Calculated properties

When the reaction C2H3O2* + NH3 → AcOH + NH2* at a full inhibitor layer of acetic acid (bound by AcOH + OH* → C2H3O2* + H2O; 0.7 per nm²) on methylated amorphous SiO2 with 2.8 Si-CH3/nm² and 1.4 OH/nm² (model of SiOCH) (1.45 nm² slab cell, gas phase at 10 Pa) is calculated with transition-state theory on optB88-vdW//r2SCAN+rVV10 (remark: r2SCAN+rVV10 missed its lab check on layers' densities and losses; one patch of a glass that a learned potential made; the slab may have a lower form), the log10 of the net turnover frequency in s⁻¹ at 150 °C, neglecting competing reactions is -3.0, the log10 of the net turnover frequency in s⁻¹ at 250 °C, neglecting competing reactions is -2.4, the log10 of the net turnover frequency in s⁻¹ at 350 °C, neglecting competing reactions is -1.9 and the log10 of the net turnover frequency in s⁻¹ at 450 °C, neglecting competing reactions is -1.6.